DFT results

- S (No. 154), +0.75% uniaxial strain along [0001]: DFT-LDA (remark: doubtful: it relaxed to a cell whose proportions differ from the given one's by over 8%) computed band gap 1.49 eV [observed: unstrained S (native sulfur, Fddd): band gap 2.6 eV (approximate)]